compound & case & method & remark & length of the new O-Mg bond in the product [Å] \\
\hline
MgCl2(10-14) & ligand transfer Cl* + Hdmae → dmae* + HCl (dmae = 2-dimethylaminoethoxide), which hands dmae to a top Mg atom (originally bonded to 5 Cl), 1.56 nm² cell & r²SCAN+rVV10 & the product has a lower form & 1.95 \\